r2SCAN meta-GGA run on Ba6IrAu in R3, element: Ir finished: range of ¹⁹³Ir isomer shifts across sites = 0.00 mm/s